Computed values

Be$_{2}$MgO$_{5}$Zn$_{2}$ [Cm]
functional: GGA-PBEsol
energy of mixing from Be2Zn3O5 and Be2Mg3O5 in the Imm2 structure: -1.294 meV/atom